Computed values

formula; system; functional; remark; trap energy ET − EV for the +4/+3 transition, with respect to the SnO valence band [eV]; trap energy ET − EV for the +3/+2 transition, with respect to the SnO valence band [eV]; trap energy ET − EV for the +2/+1 transition, with respect to the SnO valence band [eV]; trap energy ET − EV for the +1/0 transition, with respect to the SnO valence band [eV]
O vacancy with added 2 H near the interface of amorphous Al2O3 on SnO(001); depth in SnO = 2.7 Å, relative to interface 1; HSE06+D3(BJ); "one site in one model; one charge is only metastable; the passivant doesn't stay bonded at the defect; includes a wider rearrangement of the stack; this method missed its lab check"; -0.02; 0.28; 0.84; 1.02